Calculated properties

Crystal; Symmetry; Case; Functional; a-axis lattice constant [Å]; Length of lattice vector b [Å]; Unit cell dimension c [Å]; Average nearest-neighbor distance at the 12-coordinate dopant site [Å]; Volume change per atom [%]
Al2Cu8AgPt; P1; lithium on the silver site (Li_Ag), 1 in 4; r2SCAN meta-GGA; 3.647; 3.741; 11.36; 2.625; -0.773